* YSc2O4 (space group Cmcm, No. 63): PBEsol enthalpy of formation -3.47 eV atom⁻¹
* Zr2GaC (space group P63/mmc, No. 194): r²SCAN magnetic moment per atom 0.00 μB per atom